First-principles data

According to HSE06, Al9AuPt8Ta8Hf (space group P31m, No. 157) has a calculated band gap of 1.3 eV.
At the r²SCAN+rVV10 level, GeOsS (space group Pmn21, No. 31) shows a density of 10.30 g/cm³, an energy above competing phases of 15 meV/atom and a cohesive energy of 5.56 eV/atom.
According to r²SCAN+U, WYO4 (space group Cmmm, No. 65) has a calculated least direct gap of 2.47 eV.
According to HSE06, KN3H (space group P1, No. 1) has a static permittivity of 6.
According to r²SCAN+rVV10, a (221)-oriented Cs2TeSe2 surface (space group Cmc21, No. 36) has a surface energy of 0.3 J/m2.
At the r2SCAN level, CoSrN (space group Cmcm, No. 63) shows a shear modulus of 32 GPa and a Young's modulus of 82 GPa.
According to r2SCAN, Ta2BaNaO5N (space group P4mm, No. 99) has a net moment of 0.0 μB/atom.
According to r²SCAN+rVV10, cubic InP (space group F-43m, No. 216) (temperature: 300) has a lattice thermal conductivity along c at 300 K by the Boltzmann equation in r2SCAN of 70.42 W/(m K). Experiment gives InP (F-43m) a thermal conductivity of 67 W/(m K) (zincblende, 300 K, n-type, 7e15 to 2e17 cm-3, macrocrystalline).